First-principles data

Calculations on Hg substituting for Au in AuCu3Al2 (space group C2/c) (1 in 8) with r²SCAN+D3(BJ)-ATM yield a density of states within about 0.4 eV of the Fermi level of 0.217 states/eV per atom.
Calculations on monoclinic Cd2Cu4Si2Te3Se5 (space group Cm, monoclinic) with PET-MAD-S 1.6 (machine-learned potential) yield a bulk modulus of 51 GPa.
Calculations on chlorine substituting for tellurium in orthorhombic Sn2STe (space group Pmc21, orthorhombic) (1 in 8) with HSE06 hybrid DFT yield a substitution energy of -0.09 eV.
Calculations on cadmium substituting for mercury in tetragonal TlHg2AgS4 (space group I-42m, tetragonal) (1 in 8) with r²SCAN+rVV10 yield a substitution energy of -1.14 eV.
Calculations on the (110) surface of tetragonal Al5AgTi4 (space group P4/mmm, tetragonal) (8.0 Å film) with r2SCAN meta-GGA yield a mean distance to the nearest neighbour of 2.763 Å, a distance between the film's outermost nuclei of 6.343 Å and a shortest distance between two atoms of 2.745 Å.
Calculations on orthorhombic ZnCuCsSe2 (space group Cmme, orthorhombic) with SCAN+rVV10 yield a formation energy of -0.81 eV/atom.
With r2SCAN meta-GGA, we obtain for chlorine substituting for sulfur (next to 3 Cr and 1 In) in cubic Cr4InCuS8 (space group F-43m, cubic) (1 in 16) (remark: doubtful: the moment doesn't fit the electron count, so bands are partly filled on this k-mesh) a net spin moment of the cell of 24.48 μB and a largest spin moment on one atom of 3.065 μB.
With HSE06 hybrid DFT, we obtain for a neutral bismuth vacancy defect in monoclinic BiAlSr2O6 (space group P21/c, monoclinic) (40-atom cell) (remark: doubtful: two programs disagree under PBEsol) a calculated widest gap near the Fermi level of 0.842 eV and a net spin moment of the cell of 5 μB.
With PBEsol+DMFT, we obtain for tetragonal CrCuSrAs2 (space group I-4m2, tetragonal) a largest lasting moment of a d shell in the paramagnet of 3.124 μB and a largest instantaneous moment of a d shell of 3.487 μB.
With HSE06 hybrid DFT, we obtain for neutral yttrium on the indium site in tetragonal In2YBa (space group P4/mmm, tetragonal) (32-atom cell, from the pure elements) (remark: doubtful: it includes the strain energy of another functional's geometry) a formation energy of 1.45 eV.
With DFT-LDA, we obtain for indium substituting for germanium in rhombohedral GeAs2Te4 (space group R-3m, rhombohedral) (1 in 4) a calculated gap between filled and empty levels of 0.000 eV.
With GGA-PBEsol, we obtain for the (11-20) surface of trigonal FeBaO6I (space group P312, trigonal) (7.9 Å film) (remark: not the ground state) a surface energy of 0.42 J/m2.
Calculations on FeRhCo2N (space group P2/m) with r2SCAN meta-GGA yield a lattice constant a of 3.744 Å, a lattice constant b of 3.741 Å and a lattice constant c of 3.879 Å.
Calculations on neutral zirconium on the iodine site (site 2 of 2) in trigonal RuZrI6 (space group P31m, trigonal) (24-atom cell, from the pure elements) with vdW-DF-cx (remark: doubtful: the cell isn't fully relaxed) yield a formation energy of 3.15 eV.
Calculations on the (001) surface of orthorhombic In2AgAu8 (space group Immm, orthorhombic) (17.7 Å film) with WC yield a work function of 4.49 eV.
With HSE06+D3(BJ), we obtain for a two-dimensional crystal of orthorhombic NbTe5 (space group Cmcm, orthorhombic) (2 layers) a calculated band gap of 0.00 eV.